DFT results

Boltzmann equation in r2SCAN+rVV10 predicts that Mg2Ga2TeS4 (P-3m1) has a fractional contribution of intermode tunnelling to κ_ph at T = 300 K from the phonon Boltzmann equation in r2SCAN of 2.41 % and a mean relative phonon linewidth at 300 K (dispersion-corrected r2SCAN) of 2.0 %.
Boltzmann equation in r2SCAN predicts that Ba3Sc2WO9 (P-3m1) has a fractional contribution of intermode tunnelling to κ_ph at T = 300 K from the phonon Boltzmann equation in r2SCAN of 10.78 %, a ratio of κ_L in the most conductive direction to that in the least conductive at 300 K (Boltzmann transport, r²SCAN) of 1.03, a 300 K lattice thermal conductivity (LTC) in the lowest-κ direction from r2SCAN Boltzmann transport calculations of 5.12 W m-1 K-1, a mean relative phonon linewidth at 300 K (BTE, r2SCAN) of 2.01 % and a mean phonon thermal conductivity at 300 K calculated with the r2SCAN functional of 5.17 W m-1 K-1.
Boltzmann equation in r2SCAN gives Ca2FeSbO6 (P21/m) a fractional contribution of intermode tunnelling to κ_ph at T = 300 K from the phonon Boltzmann equation in r2SCAN of 13.38 % and a mean relative phonon linewidth at 300 K (BTE, r2SCAN) of 2.46 %.
Boltzmann equation in r2SCAN predicts that LiScS2 (R-3m) has a fractional contribution of intermode tunnelling to κ_ph at T = 300 K from the phonon Boltzmann equation in r2SCAN of 4.00 %, a ratio of κ_L in the most conductive direction to that in the least conductive at 300 K (Boltzmann transport, r²SCAN) of 2.78, a 300 K lattice thermal conductivity (LTC) in the lowest-κ direction from r2SCAN Boltzmann transport calculations of 2.46 W m-1 K-1, a mean relative phonon linewidth at 300 K (BTE, r2SCAN) of 5.40 %, an average κ_L at 300 K (BTE, r2SCAN) of 5.38 W m-1 K-1 and a r2SCAN orientationally averaged lattice thermal conductivity κ_lat for 20 nm grains at 300 K of 3.1 W m-1 K-1.
Boltzmann equation in r2SCAN predicts that CdAl4Sb4S (R3m) has a fractional contribution of intermode tunnelling to κ_ph at T = 300 K from the phonon Boltzmann equation in r2SCAN of 0.47 %, a maximum-to-minimum directional phonon thermal conductivity ratio at 300 K from the r²SCAN functional of 1.9, a lowest directional κ_L at 300 K (r2SCAN) of 7.91 W m-1 K-1, a mean fractional phonon linewidth ⟨Γ/ω⟩ at T = 300 K from r²SCAN of 0.6 % and an average κ_L at 300 K (BTE, r2SCAN) of 12.66 W m-1 K-1.
Boltzmann equation in r2SCAN gives Ag4HfTe4 (I-42m) a fractional contribution of intermode tunnelling to κ_ph at T = 300 K from the phonon Boltzmann equation in r2SCAN of 9.72 %, a ratio of κ_L in the most conductive direction to that in the least conductive at 300 K (Boltzmann transport, r²SCAN) of 1.51, a 300 K lattice thermal conductivity (LTC) in the lowest-κ direction from r2SCAN Boltzmann transport calculations of 0.60 W m-1 K-1, a mean relative phonon linewidth at 300 K (BTE, r2SCAN) of 6.08 % and a mean phonon thermal conductivity at 300 K calculated with the r2SCAN functional of 0.80 W m-1 K-1.
Boltzmann equation in r2SCAN+rVV10 predicts that MgBe2Se3 (Cc) has a fractional contribution of intermode tunnelling to κ_ph at T = 300 K from the phonon Boltzmann equation in r2SCAN of 0.92 %, a ratio of κ_L in the most conductive direction to that in the least conductive at 300 K (Boltzmann transport, r²SCAN) of 1.07, a 300 K lattice thermal conductivity (LTC) in the lowest-κ direction from r2SCAN Boltzmann transport calculations of 18.92 W m-1 K-1, a mean relative phonon linewidth at 300 K (BTE, r2SCAN) of 0.55 % and an average κ_L at 300 K (BTE, r2SCAN) of 19.58 W m-1 K-1.
Boltzmann equation in r2SCAN predicts that LiPbInO4 (Imma) has a fractional contribution of intermode tunnelling to κ_ph at T = 300 K from the phonon Boltzmann equation in r2SCAN of 4.45 %, a ratio of κ_L in the most conductive direction to that in the least conductive at 300 K (Boltzmann transport, r²SCAN) of 1.10, a 300 K lattice thermal conductivity (LTC) in the lowest-κ direction from r2SCAN Boltzmann transport calculations of 7.47 W m-1 K-1, a mean relative phonon linewidth at 300 K (BTE, r2SCAN) of 2.92 % and a mean phonon thermal conductivity at 300 K calculated with the r2SCAN functional of 7.89 W m-1 K-1.
Boltzmann equation in r2SCAN gives Ba3(BO3)P (P63/mmc) a fractional contribution of intermode tunnelling to κ_ph at T = 300 K from the phonon Boltzmann equation in r2SCAN of 8.66 %, a maximum-to-minimum directional phonon thermal conductivity ratio at 300 K from the r²SCAN functional of 1.2, a lowest directional κ_L at 300 K (r2SCAN) of 1.53 W m-1 K-1, a mean fractional phonon linewidth ⟨Γ/ω⟩ at T = 300 K from r²SCAN of 4.3 % and an average κ_L at 300 K (BTE, r2SCAN) of 1.73 W m-1 K-1.
Boltzmann equation in r2SCAN+rVV10 gives BiInSe3 (R3m) a fractional contribution of intermode tunnelling to κ_ph at T = 300 K from the phonon Boltzmann equation in r2SCAN of 13.11 %, a ratio of κ_L in the most conductive direction to that in the least conductive at 300 K (Boltzmann transport, r²SCAN) of 2.63, a 300 K lattice thermal conductivity (LTC) in the lowest-κ direction from r2SCAN Boltzmann transport calculations of 0.47 W m-1 K-1, a mean relative phonon linewidth at 300 K (BTE, r2SCAN) of 4.99 %, an average κ_L at 300 K (BTE, r2SCAN) of 0.97 W m-1 K-1 and a mean phonon thermal conductivity κ_ph at 300 K and 20 nm grain size calculated using r2SCAN with van der Waals corrections of 0.602 W m-1 K-1.
Boltzmann equation in r2SCAN predicts that Cu2ZrTe2Se (C2/m) has a fractional contribution of intermode tunnelling to κ_ph at T = 300 K from the phonon Boltzmann equation in r2SCAN of 3.99 %, a ratio of κ_L in the most conductive direction to that in the least conductive at 300 K (Boltzmann transport, r²SCAN) of 2.55, a 300 K lattice thermal conductivity (LTC) in the lowest-κ direction from r2SCAN Boltzmann transport calculations of 1.42 W m-1 K-1, a mean relative phonon linewidth at 300 K (BTE, r2SCAN) of 2.40 % and a mean phonon thermal conductivity at 300 K calculated with the r2SCAN functional of 2.42 W m-1 K-1.
In experiments on Ga2Te3 (sphalerite, F-43m), the thermal conductivity is 1.4 W/(m K) (approximate). Boltzmann equation in r2SCAN+rVV10 predicts that Ga2Te3 (Cc) has a fractional contribution of intermode tunnelling to κ_ph at T = 300 K from the phonon Boltzmann equation in r2SCAN of 1.86 %, a κ_L,max/κ_L,min (r2SCAN+vdW, 300 K) of 1.44, a smallest principal value of the lattice thermal conductivity tensor at 300 K from r²SCAN with van der Waals interactions of 2.60 W m-1 K-1, a mean relative phonon linewidth at 300 K (dispersion-corrected r2SCAN) of 1.1 % and an average κ_L at 300 K (BTE, r2SCAN) of 3.24 W m-1 K-1.
Boltzmann equation in r2SCAN gives BaTe3 (P-421m) a fractional contribution of intermode tunnelling to κ_ph at T = 300 K from the phonon Boltzmann equation in r2SCAN of 13.30 %, a ratio of κ_L in the most conductive direction to that in the least conductive at 300 K (Boltzmann transport, r²SCAN) of 1.17, a 300 K lattice thermal conductivity (LTC) in the lowest-κ direction from r2SCAN Boltzmann transport calculations of 0.59 W m-1 K-1, a mean relative phonon linewidth at 300 K (BTE, r2SCAN) of 3.67 %, an average κ_L at 300 K (BTE, r2SCAN) of 0.62 W m-1 K-1 and a r2SCAN orientationally averaged lattice thermal conductivity κ_lat for 20 nm grains at 300 K of 0.418 W m-1 K-1.
Boltzmann equation in r2SCAN+rVV10 gives CuPt-type InGaP2 a fractional contribution of intermode tunnelling to κ_ph at T = 300 K from the phonon Boltzmann equation in r2SCAN of 0.20 %, a ratio of κ_L in the most conductive direction to that in the least conductive at 300 K (Boltzmann transport, r²SCAN) of 1.11, a 300 K lattice thermal conductivity (LTC) in the lowest-κ direction from r2SCAN Boltzmann transport calculations of 41.60 W m-1 K-1, a mean relative phonon linewidth at 300 K (BTE, r2SCAN) of 0.46 % and a mean phonon thermal conductivity κ_ph at 300 K calculated using r2SCAN with van der Waals corrections of 44.7 W m-1 K-1.
Boltzmann equation in r2SCAN+rVV10 predicts that Zn3BeTe4 (P-43m) has a fractional contribution of intermode tunnelling to κ_ph at T = 300 K from the phonon Boltzmann equation in r2SCAN of 0.91 %, a ratio of κ_L in the most conductive direction to that in the least conductive at 300 K (Boltzmann transport, r²SCAN) of 1.00, a 300 K lattice thermal conductivity (LTC) in the lowest-κ direction from r2SCAN Boltzmann transport calculations of 16.46 W m-1 K-1, a mean relative phonon linewidth at 300 K (BTE, r2SCAN) of 0.67 % and an average κ_L at 300 K (BTE, r2SCAN) of 16.46 W m-1 K-1.
Boltzmann equation in r2SCAN gives MgZr2O5 (Cmcm) a fractional contribution of intermode tunnelling to κ_ph at T = 300 K from the phonon Boltzmann equation in r2SCAN of 4.74 %, a ratio of κ_L in the most conductive direction to that in the least conductive at 300 K (Boltzmann transport, r²SCAN) of 1.27, a 300 K lattice thermal conductivity (LTC) in the lowest-κ direction from r2SCAN Boltzmann transport calculations of 8.12 W m-1 K-1, a mean relative phonon linewidth at 300 K (BTE, r2SCAN) of 2.60 % and a mean phonon thermal conductivity at 300 K calculated with the r2SCAN functional of 9.52 W m-1 K-1.
Boltzmann equation in r2SCAN gives Ca5Ga6O14 (Cmc21) a fractional contribution of intermode tunnelling to κ_ph at T = 300 K from the phonon Boltzmann equation in r2SCAN of 33.14 % and a mean relative phonon linewidth at 300 K (BTE, r2SCAN) of 3.02 %.
Boltzmann equation in r2SCAN predicts that K2PbO3 (Cmc21) has a fractional contribution of intermode tunnelling to κ_ph at T = 300 K from the phonon Boltzmann equation in r2SCAN of 14.87 %, a ratio of κ_L in the most conductive direction to that in the least conductive at 300 K (Boltzmann transport, r²SCAN) of 2.15, a 300 K lattice thermal conductivity (LTC) in the lowest-κ direction from r2SCAN Boltzmann transport calculations of 1.21 W m-1 K-1, a mean relative phonon linewidth at 300 K (BTE, r2SCAN) of 4.80 % and a mean phonon thermal conductivity at 300 K calculated with the r2SCAN functional of 1.7 W m-1 K-1.
Boltzmann equation in r2SCAN+rVV10 predicts that Sn3Te4 (R-3m) has a fractional contribution of intermode tunnelling to κ_ph at T = 300 K from the phonon Boltzmann equation in r2SCAN of 5.00 % and a mean relative phonon linewidth at 300 K (BTE, r2SCAN) of 1.90 %.
Boltzmann equation in r2SCAN predicts that HgZn3Te4 (Pmn21) has a fractional contribution of intermode tunnelling to κ_ph at T = 300 K from the phonon Boltzmann equation in r2SCAN of 4.00 %, a ratio of κ_L in the most conductive direction to that in the least conductive at 300 K (Boltzmann transport, r²SCAN) of 1.39, a lowest directional κ_L at 300 K (r2SCAN) of 2.13 W m-1 K-1, a mean relative phonon linewidth at 300 K (BTE, r2SCAN) of 1.60 % and an average κ_L at 300 K (BTE, r2SCAN) of 2.54 W m-1 K-1.
Boltzmann equation in r2SCAN predicts that Na3InO3 (P-1) has a fractional contribution of intermode tunnelling to κ_ph at T = 300 K from the phonon Boltzmann equation in r2SCAN of 14.74 %, a ratio of κ_L in the most conductive direction to that in the least conductive at 300 K (Boltzmann transport, r²SCAN) of 1.53, a 300 K lattice thermal conductivity (LTC) in the lowest-κ direction from r2SCAN Boltzmann transport calculations of 2.17 W m-1 K-1, a mean relative phonon linewidth at 300 K (BTE, r2SCAN) of 4.06 % and an average κ_L at 300 K (BTE, r2SCAN) of 2.59 W m-1 K-1.
Boltzmann equation in r2SCAN+rVV10 gives AgHg2GaTe4 (I-42m) a fractional contribution of intermode tunnelling to κ_ph at T = 300 K from the phonon Boltzmann equation in r2SCAN of 17.57 %, a ratio of κ_L in the most conductive direction to that in the least conductive at 300 K (Boltzmann transport, r²SCAN) of 1.47, a 300 K lattice thermal conductivity (LTC) in the lowest-κ direction from r2SCAN Boltzmann transport calculations of 0.40 W m-1 K-1, a mean relative phonon linewidth at 300 K (BTE, r2SCAN) of 6.99 % and an average κ_L at 300 K (BTE, r2SCAN) of 0.53 W m-1 K-1.
Boltzmann equation in r2SCAN gives CuGaSiSe4 (I-4) a fractional contribution of intermode tunnelling to κ_ph at T = 300 K from the phonon Boltzmann equation in r2SCAN of 1.07 %, a ratio of κ_L in the most conductive direction to that in the least conductive at 300 K (Boltzmann transport, r²SCAN) of 1.40, a 300 K lattice thermal conductivity (LTC) in the lowest-κ direction from r2SCAN Boltzmann transport calculations of 6.40 W m-1 K-1, a mean relative phonon linewidth at 300 K (BTE, r2SCAN) of 1.43 % and a mean phonon thermal conductivity at 300 K calculated with the r2SCAN functional of 7.3 W m-1 K-1.
Boltzmann equation in r2SCAN+rVV10 gives Ag2BeSiTe4 (I-4) a fractional contribution of intermode tunnelling to κ_ph at T = 300 K from the phonon Boltzmann equation in r2SCAN of 6.20 %, a ratio of κ_L in the most conductive direction to that in the least conductive at 300 K (Boltzmann transport, r²SCAN) of 1.19, a 300 K lattice thermal conductivity (LTC) in the lowest-κ direction from r2SCAN Boltzmann transport calculations of 1.31 W m-1 K-1, a mean relative phonon linewidth at 300 K (BTE, r2SCAN) of 2.66 % and an average κ_L at 300 K (BTE, r2SCAN) of 1.48 W m-1 K-1.
Boltzmann equation in r2SCAN gives AlSiCN (P3m1) a fractional contribution of intermode tunnelling to κ_ph at T = 300 K from the phonon Boltzmann equation in r2SCAN of 0.02 %, a ratio of κ_L in the most conductive direction to that in the least conductive at 300 K (Boltzmann transport, r²SCAN) of 1.44, a 300 K lattice thermal conductivity (LTC) in the lowest-κ direction from r2SCAN Boltzmann transport calculations of 231.93 W m-1 K-1, a mean relative phonon linewidth at 300 K (BTE, r2SCAN) of 0.18 % and a mean phonon thermal conductivity at 300 K calculated with the r2SCAN functional of 300.21 W m-1 K-1.
Boltzmann equation in r2SCAN predicts that SrTi2Nb2O6 (P4/mmm) has a fractional contribution of intermode tunnelling to κ_ph at T = 300 K from the phonon Boltzmann equation in r2SCAN of 5.97 % and a mean fractional phonon linewidth ⟨Γ/ω⟩ at T = 300 K from r²SCAN of 2.6 %.
Boltzmann equation in r2SCAN gives stannite Cu2ZnSiTe4 a fractional contribution of intermode tunnelling to κ_ph at T = 300 K from the phonon Boltzmann equation in r2SCAN of 1.38 %, a maximum-to-minimum directional phonon thermal conductivity ratio at 300 K from the r²SCAN functional of 1.26, a lowest directional κ_L at 300 K (r2SCAN) of 7.30 W m-1 K-1, a mean fractional phonon linewidth ⟨Γ/ω⟩ at T = 300 K from r²SCAN of 1.0 % and an average κ_L at 300 K (BTE, r2SCAN) of 8.56 W m-1 K-1.
Boltzmann equation in r2SCAN predicts that CsLaZnTe3 (Cmcm) has a fractional contribution of intermode tunnelling to κ_ph at T = 300 K from the phonon Boltzmann equation in r2SCAN of 12.55 %, a ratio of κ_L in the most conductive direction to that in the least conductive at 300 K (Boltzmann transport, r²SCAN) of 4.13, a 300 K lattice thermal conductivity (LTC) in the lowest-κ direction from r2SCAN Boltzmann transport calculations of 0.28 W m-1 K-1, a mean relative phonon linewidth at 300 K (BTE, r2SCAN) of 3.84 %, an average κ_L at 300 K (BTE, r2SCAN) of 0.69 W m-1 K-1 and a r2SCAN orientationally averaged lattice thermal conductivity κ_lat for 20 nm grains at 300 K of 0.473 W m-1 K-1.
Boltzmann equation in r2SCAN gives AgZn2AlS4 (I-42m) a fractional contribution of intermode tunnelling to κ_ph at T = 300 K from the phonon Boltzmann equation in r2SCAN of 2.32 %, a ratio of κ_L in the most conductive direction to that in the least conductive at 300 K (Boltzmann transport, r²SCAN) of 1.34, a 300 K lattice thermal conductivity (LTC) in the lowest-κ direction from r2SCAN Boltzmann transport calculations of 3.49 W m-1 K-1, a mean relative phonon linewidth at 300 K (BTE, r2SCAN) of 2.02 % and a mean phonon thermal conductivity at 300 K calculated with the r2SCAN functional of 4.3 W m-1 K-1.
Boltzmann equation in r2SCAN+rVV10 gives Mo2TcSe3I (P-1) a fractional contribution of intermode tunnelling to κ_ph at T = 300 K from the phonon Boltzmann equation in r2SCAN of 0.91 %, a ratio of κ_L in the most conductive direction to that in the least conductive at 300 K (Boltzmann transport, r²SCAN) of 1.08, a 300 K lattice thermal conductivity (LTC) in the lowest-κ direction from r2SCAN Boltzmann transport calculations of 6.91 W m-1 K-1, a mean relative phonon linewidth at 300 K (BTE, r2SCAN) of 0.62 % and a mean phonon thermal conductivity κ_ph at 300 K calculated using r2SCAN with van der Waals corrections of 7.21 W m-1 K-1.
Boltzmann equation in r2SCAN predicts that Zn2SnSiN4 (Pmn21) has a fractional contribution of intermode tunnelling to κ_ph at T = 300 K from the phonon Boltzmann equation in r2SCAN of 0.40 %, a ratio of κ_L in the most conductive direction to that in the least conductive at 300 K (Boltzmann transport, r²SCAN) of 1.28, a 300 K lattice thermal conductivity (LTC) in the lowest-κ direction from r2SCAN Boltzmann transport calculations of 32.26 W m-1 K-1, a mean relative phonon linewidth at 300 K (BTE, r2SCAN) of 0.70 % and a mean phonon thermal conductivity at 300 K calculated with the r2SCAN functional of 37.91 W m-1 K-1.
Boltzmann equation in r2SCAN gives CuGa2AsTe2 (I-4m2) a fractional contribution of intermode tunnelling to κ_ph at T = 300 K from the phonon Boltzmann equation in r2SCAN of 0.00 %, a ratio of κ_L in the most conductive direction to that in the least conductive at 300 K (Boltzmann transport, r²SCAN) of 1.68, a 300 K lattice thermal conductivity (LTC) in the lowest-κ direction from r2SCAN Boltzmann transport calculations of 9.11 W m-1 K-1, a mean relative phonon linewidth at 300 K (BTE, r2SCAN) of 0.70 % and a mean phonon thermal conductivity at 300 K calculated with the r2SCAN functional of 13.2 W m-1 K-1.